compound  case  method  remark  energy relative to AbA BaB stacking [meV per unit cell]  interlayer spacing between the facing atomic planes [Å]
bilayer of MoSSe (Se-Mo-S from the bottom) on WSe2 midway between AbA BaB and AbA CbC stacking  bottom-up stacking notation, uppercase anions, strained into a commensurate 1×1 cell  optB86b-vdW  not checked against measurements; sensitive to the choice of valence shells  25.74  3.356